KLaZr2O6 (space group P4/mmm, tetragonal)
functional: SevenNet-0+D3(BJ) (machine-learned potential)
ΔHf: -3.24 eV/atom

PtNi3Ge2Si2 (space group Pm), +2.4% biaxial strain in the (100) plane
functional: DFT (LDA)
electronic DOS in a window of about ±0.2 eV centered on the Fermi energy: 0.344 states/eV per atom